Computed values

Calculations on Mg2Hg3Te5 [No. 119] with WC (remark: doubtful: the gap is so narrow that the bands may be inverted) yield an electron effective mass of 0.03 m0.
Calculations on Ge5Si2 [No. 160] (under an applied pressure of 1.5 GPa) with r2SCAN meta-GGA yield an electron effective mass of 0.25 m0.
Calculations on Sr3Ca5Ni2S12 [R32] (-2.4% biaxial strain in the (11-20) plane, other dimensions held) with r2SCAN meta-GGA yield an electron effective mass of 0.56 m0.
With rMGGAC, we obtain for SrCu2S2 [No. 139] an electron effective mass of 0.33 m0.
Calculations on C46H44N6S2 [No. 2] with rVV10 (remark: doubtful) yield an electron effective mass of 3.02 m0.
With DFT (PBEsol), we obtain for TlGaF6 [No. 148] ((0001) in-plane biaxial strain of +1.5%) an electron effective mass of 0.56 m0.
Calculations on Ga5Al3TeSe7 [No. 156] (under an applied pressure of 3 GPa) with r2SCAN+D3(BJ) yield an electron effective mass of 0.44 m0.
Calculations on InAlS2 [Pnma] with rev-vdW-DF2 yield an electron effective mass of 0.28 m0.
Calculations on CsRbAgSb [No. 11] with rSCAN yield an electron effective mass of 0.48 m0.
Calculations on C2H2N2Se [Pnma] with DFT-LDA yield an electron effective mass of 1.54 m0.
Calculations on pyrite-type SiN2 (biaxially strained by +2.4% in the (001) plane, cell otherwise fixed) with r2SCAN meta-GGA yield an electron effective mass of 0.60 m0.
Calculations on BaZnO2 [No. 152] with r2SCAN meta-GGA yield an electron effective mass of 0.39 m0.
With HSE06 hybrid DFT, we obtain for SrO2 [No. 139] (under an applied pressure of 9 GPa) an electron effective mass of 0.56 m0.
With rev-vdW-DF2, we obtain for Bi4In4Se8TeS3 [No. 6] an electron effective mass of 0.12 m0.
With DFT (PBEsol), we obtain for Be2Sn2P3As [C2] an electron effective mass of 0.31 m0.
Calculations on C12H14N4O2 [No. 14] (under an applied pressure of 6 GPa) with HSE06+D3 yield an electron effective mass of 1.72 m0.
With HSE06+D3, we obtain for W2MoSe4Te2 [No. 156] ((0001) in-plane biaxial strain of +1.5%) an electron effective mass of 0.38 m0.
With r2SCAN+rVV10, we obtain for alpha-PbO [P4/nmm] (-2% uniaxial strain along [100]) an electron effective mass of 0.33 m0.
With mBJ, we obtain for GeMg3O4 [R-3m] an electron effective mass of 1.10 m0.
Calculations on B2SbAs [No. 8] (under uniaxial strain of +1% in the [100] direction) with DFT (PBEsol) yield an electron effective mass of 0.29 m0.
With DFT (PBEsol), we obtain for Cs2GeCl3Br [No. 107] (with the lattice vectors of Cs2SnCl3Br) an electron effective mass of 0.32 m0.
With DFT (PBEsol), we obtain for CsInSe3 [Cc] an electron effective mass of 0.61 m0.
With DFT-LDA, we obtain for C8H19AlCl2N2 [No. 4] an electron effective mass of 2.02 m0.
With HSE06 hybrid DFT, we obtain for TiRuAl2 [No. 216] ((111) in-plane biaxial strain of +2.25%) an electron effective mass of 0.38 m0.
Calculations on CsMgBiBr6 [No. 163] with DFT (PBEsol) yield an electron effective mass of 0.95 m0.
With DFT-LDA, we obtain for CdB2C8N8 [No. 164] an electron effective mass of 1.51 m0.
Calculations on ScGa3Al3Sb7 [No. 160] with DFT (PBEsol) yield an electron effective mass of 0.08 m0.
With rVV10, we obtain for C8H6N2O2S4 [No. 2] (under an applied pressure of 1.5 GPa) an electron effective mass of 0.75 m0.
With HSE06 hybrid DFT, we obtain for CeNF [No. 166] (with the lattice vectors of ThNF) an electron effective mass of 4.86 m0.
With DFT (PBEsol), we obtain for Li2Ti7Nb6O30 [P3] (-4.5% uniaxial strain along [1-100]) (remark: doubtful: the cell isn't fully relaxed) an electron effective mass of 2.83 m0.
With HSE06+D3, we obtain for ZrPt2Se6 [No. 12] ((001) in-plane biaxial strain of +2.4%) an electron effective mass of 0.64 m0.
With rVV10, we obtain for C3H6N8 [P-1] (remark: doubtful: the cell isn't fully relaxed) an electron effective mass of 4.17 m0.